| Compound | Symmetry | Theory | Calculated minimum direct G0W0 band gap without excitonic effects [eV] |
|---|---|---|---|
| ZnWO4 | P2/c | G0W0@r2SCAN | 4.54 |
| IrSSb | Pca2_1, No. 29 | G0W0@r2SCAN | 2.16 |